Calculated properties

We ran HISS on the point defect Cl(O) in cubic Y2O3 (net spin 1 μB at charge 0 and 2 μB at charge -1) (remark: such barriers missed their lab check, and real ones can be far lower) and found that its classical electron capture barrier at charge 0 from the configuration coordinate diagram is 0.12 eV. We ran HISS on N on O's site in hexagonal La2O3 (P-3m1) (net spin 1 μB at charge 0 and 0 μB at charge -1) (remark: such barriers missed their lab check, and real ones can be far lower) and found that its classical electron capture barrier at charge 0 from the configuration coordinate diagram is 1.01 eV and its electron capture barrier from Marcus theory (initial charge state 0) is 1.03 eV. We ran HISS on the (v(Ga)–Ca(Ga)) defect complex in β-Ga2O3 (on the Ga site with 4 O neighbours at a mean 1.84 Å and the Ga site with 6 O neighbours at a mean 2.00 Å, net spin 2 μB at charge 0 and 1 μB at charge -1) (remark: the same atoms are lower as another defect; such barriers missed their lab check, and real ones can be far lower) and found that its classical electron capture barrier at charge 0 from the configuration coordinate diagram is 0.42 eV and its electron capture barrier from Marcus theory (initial charge state 0) is 0.47 eV. We ran HSE06 on the point defect Au(Ti) in rutile (TiO2) (net spin 1 μB at charge -2 and 0 μB at charge -3, in a metastable form at charge -2) (remark: depends on the cell's size; a lower state was found; such barriers missed their lab check, and real ones can be far lower) and found that its classical electron capture barrier at charge -2 from the configuration coordinate diagram is 0.02 eV and its electron capture barrier from Marcus theory (initial charge state -2) is 0.01 eV. We ran DD-r²SCAN on S on O's site in wurtzite ZnO (P63mc) (net spin 0 μB at charge +2 and 1 μB at charge +1) (remark: one charge is never the lowest (negative U); one vibration describes it poorly; such barriers missed their lab check, and real ones can be far lower) and found that its classical barrier to hole trapping by the defect in charge state +1, from configuration-coordinate curves is 0.93 eV. When the point defect v(S) in zinc blende ZnS (F-43m, cubic) (net spin 0 μB at charge +2 and 1 μB at charge +1) is calculated with HISS (remark: one charge is never the lowest (negative U); such barriers missed their lab check, and real ones can be far lower), the classical electron capture barrier at charge +2 from the configuration coordinate diagram is 0.15 eV, the electron capture barrier from Marcus theory (initial charge state +2) is 0.06 eV, the classical barrier to hole trapping by the defect in charge state +1, from configuration-coordinate curves is 0.39 eV and the Marcus hole-capture barrier, q = +1 is 0.51 eV. When Si on C's site next to interstitial F in 4H-SiC (P63mc) (on the quasi-cubic site of C, net spin 0 μB at charge +3 and 1 μB at charge +2) is calculated with DD-r²SCAN (remark: one charge is never the lowest (negative U); such barriers missed their lab check, and real ones can be far lower), the classical barrier to hole trapping by the defect in charge state +2, from configuration-coordinate curves is 0.07 eV. When the point defect Al(Hf) in ferroelectric orthorhombic HfO2 (net spin 2 μB at charge +1 and 1 μB at charge 0) is calculated with HISS (remark: the same atoms are lower as another defect; such barriers missed their lab check, and real ones can be far lower), the classical barrier to hole trapping by the defect in charge state 0, from configuration-coordinate curves is 0.03 eV and the Marcus hole-capture barrier, q = 0 is 0.03 eV. We ran HISS on As on Al's site in wurtzite AlN (P63mc) (net spin 0 μB at charge 0 and 1 μB at charge -1) (remark: one charge is never the lowest (negative U); the carrier changes its orbital on the way; from an extrapolated curve; such barriers missed their lab check, and real ones can be far lower) and found that its classical electron capture barrier at charge 0 from the configuration coordinate diagram is 0.02 eV. When the point defect O(i) in rock salt MgO (net spin 1 μB at charge -1 and 0 μB at charge -2) is calculated with HSE06 (remark: one charge is never the lowest (negative U); the carrier changes its orbital on the way; one vibration describes it poorly; such barriers missed their lab check, and real ones can be far lower), the classical electron capture barrier at charge -1 from the configuration coordinate diagram is 0.14 eV, the electron capture barrier from Marcus theory (initial charge state -1) is 0.06 eV and the Marcus hole-capture barrier, q = -2 is 0.48 eV. When the (N(Ge)–Al(Ge)) defect complex in diamond-cubic Ge (net spin 1 μB at charge -1 and 0 μB at charge -2) is calculated with HISS (remark: one charge is never the lowest (negative U); from an extrapolated curve; such barriers missed their lab check, and real ones can be far lower), the classical barrier to hole trapping by the defect in charge state -2, from configuration-coordinate curves is 0.09 eV. We ran r²SCAN on the point defect Mo(Al) in alpha-Al2O3 (net spin 0 μB at charge -3 and 1 μB at charge -4, in a metastable form at charge -3) (remark: a lower electronic state was found; an unsure charge correction; such barriers missed their lab check, and real ones can be far lower) and found that its classical electron capture barrier at charge -3 from the configuration coordinate diagram is 0.05 eV and its electron capture barrier from Marcus theory (initial charge state -3) is 0.05 eV.